{"formula": "Ba₂CuO₃", "sg": "Immm", "case": "titanium incorporated on the barium sublattice, 1 in 10", "xc": "r2SCAN", "remark": "doubtful: two programs disagree under PBEsol", "mean density of states in a window of roughly ±0.4 eV centred on E_F [states/eV per atom]": 0.109, "net μ_spin per cell [μ_B]": 1, "highest spin magnetic moment among all atomic sites [μ_B]": 0.535}